Computed values

rhombohedral KPmIn2I6 (R3) by r2SCAN+rVV10 (remark: 4f levels left out) -> calculated E_g (direct) 2.66 eV, bandgap calculated with spin–orbit coupling (SOC) 2.52 eV, calculated smallest same-k valence-to-conduction gap with SOC 2.58 eV
orthorhombic V12AuGe3 (Pmmm) by r2SCAN -> PDOS(E_F) of vanadium 3d orbitals per eV per atom of V 1.08, PDOS(E_F) of gold 5d orbitals per eV per atom of Au 0.17, PDOS(E_F) of germanium 4s orbitals per eV per atom of Ge 0.013, PDOS(E_F) of germanium 4p orbitals per eV per atom of Ge 0.15
ζ-Cu10Sb3 by r2SCAN -> DOS at E_F with SOC 0.21 per eV per atom
tetragonal Ta2NbRh (P4_2/mmc) by r2SCAN -> ε_1 at 633 nm -2.2, optical dielectric constant (imaginary part, 633 nm) 40